DFT results

LDA (VWN) gives PbW₃ (space group Pm3̄n, cubic) (lattice fixed to that of W₃Ge) a density of states within about 0.2 eV of the Fermi level of 0.525 states/eV per atom. MS1 predicts that Pb₄PdPtSr₂ (space group Amm2, orthorhombic) has a density of states within about 0.2 eV of the Fermi level of 0.373 states/eV per atom. LDA predicts that hcp Ru (space group P63/mmc) (+1.5% uniaxial strain along [11-20]) has a density of states within about 0.2 eV of the Fermi level of 0.775 states/eV per atom, a mean Fermi velocity of 6.700 10⁵ m/s, an energy relative to the unstrained cell of 4.475 meV/atom and a uniaxial stress, positive in tension of 7.954 GPa. HSE06 gives Ru₃CrLa₂P₄ (space group P4̄m2, tetragonal) (remark: doubtful) a density of states within about 0.2 eV of the Fermi level of 0.346 states/eV per atom, a spin polarisation near the Fermi level of 2.69 % and a largest spin moment on one atom of 3.493 μB. SCAN gives purple plague (AuAl₂) (space group Fm3̄m, cubic) ((111)-plane biaxial strain: +2%) a density of states within about 0.2 eV of the Fermi level of 0.298 states/eV per atom, a mean Fermi velocity of 10.92 10⁵ m/s, an energy relative to the unstrained cell of 9.259 meV/atom and a mean in-plane stress, positive in tension of 4.410 GPa. PBEsol gives CdZnSeTe (space group P4/nmm) a density of states within about 0.2 eV of the Fermi level of 0.364 states/eV per atom. MS-B86bl predicts that FeTa₇ (space group Im3̄m, cubic) has a density of states within about 0.2 eV of the Fermi level of 1.153 states/eV per atom. LDA gives Al₂RuSr (space group Cmcm, orthorhombic) a density of states within about 0.2 eV of the Fermi level of 0.736 states/eV per atom. HSE06 predicts that a nanosheet of GeSeTe has a density of states within about 0.2 eV of the Fermi level of 0.319 states/eV per atom. LDA predicts that Pt₂BaSi (space group P6₃/mmc, hexagonal) has a density of states within about 0.2 eV of the Fermi level of 0.498 states/eV per atom. r2SCAN predicts that strontium digallide (SrGa₂) (space group P6/mmm, hexagonal) (uniaxial strain ∥ [11̄00]: +3%) has a density of states within about 0.2 eV of the Fermi level of 0.402 states/eV per atom, a mean Fermi velocity of 5.776 10⁵ m/s and a uniaxial stress, positive in tension of 3.287 GPa. r2SCAN predicts that PbPdY₂ (space group P2₁/m, monoclinic) has a density of states within about 0.2 eV of the Fermi level of 0.287 states/eV per atom. PBEsol predicts that InAgSeTe (space group R3m, rhombohedral) ((0001) biaxial strain, ε∥ = +2.4%, ε⊥ = 0) has a density of states within about 0.2 eV of the Fermi level of 0.285 states/eV per atom, an energy relative to the unstrained cell of 11.31 meV/atom and a mean in-plane stress, positive in tension of 2.529 GPa. HSE06 gives InB₃N₃P (space group Amm2, orthorhombic) (P = 6 GPa) a density of states within about 0.2 eV of the Fermi level of 0.234 states/eV per atom. r2SCAN predicts that Fe₆MnGe (space group P6̄m2, hexagonal) (remark: doubtful: the cells may differ in a second way, such as a distortion that only some of them made, so their differences needn't come from the stated change) has a density of states within about 0.2 eV of the Fermi level of 0.518 states/eV per atom. PBEsol+SOC predicts that SrMnAlIn2 (space group P4/mmm) (remark: not the ground state; doubtful) has a density of states within about 0.2 eV of the Fermi level of 0.351 states/eV per atom. r2SCAN gives AlMo₄ (space group I4/m, tetragonal) a density of states within about 0.2 eV of the Fermi level of 0.530 states/eV per atom, a shear modulus (Hill average) of 115.1 GPa, a Young's modulus (Hill average) of 296.3 GPa, an elastic constant C11 of 383.0 GPa, an elastic constant C12 of 143.7 GPa and an elastic constant C13 of 163.0 GPa. rMS-RPBEl predicts that Pd₃Pt₃Y₂ (space group Pmmm, orthorhombic) ((001)-plane biaxial strain: +1%) has a density of states within about 0.2 eV of the Fermi level of 0.755 states/eV per atom, an energy relative to the unstrained cell of 2.077 meV/atom and a mean in-plane stress, positive in tension of 1.933 GPa. r2SCAN predicts that AuSi₄P₂ (space group C2/m, monoclinic) has a density of states within about 0.2 eV of the Fermi level of 0.254 states/eV per atom. OFR2 gives germanium selenide (GeSe) (space group P6₃/mmc, hexagonal) ((101̄0) biaxial strain, ε∥ = +2.4%, ε⊥ = 0) a density of states within about 0.2 eV of the Fermi level of 0.190 states/eV per atom, a mean Fermi velocity of 4.329 10⁵ m/s, an energy relative to the unstrained cell of 9.934 meV/atom and a mean in-plane stress, positive in tension of 3.267 GPa. HSE06 gives hR24-tungsten triboride a density of states within about 0.2 eV of the Fermi level of 0.083 states/eV per atom. AM05 gives Hf₄N₃ (space group C2/m, monoclinic) a density of states within about 0.2 eV of the Fermi level of 0.345 states/eV per atom. mBEEF gives Al₃Ni₃MoNb (space group Pmm2, orthorhombic) a density of states within about 0.2 eV of the Fermi level of 0.756 states/eV per atom. r2SCAN gives Cu₄Pt₅Mo (space group P4/mmm, tetragonal) ((001) biaxial strain, ε∥ = +2%, ε⊥ = 0) a density of states within about 0.2 eV of the Fermi level of 0.728 states/eV per atom, an energy relative to the unstrained cell of 15.87 meV/atom and a mean in-plane stress, positive in tension of 8.834 GPa.